barium manganese lead germanide Ba2Mn4PbGe3 (Amm2) by DFT (PBEsol) (remark: without LO-TO splitting) -> top zone-centre optical mode 283 cm⁻¹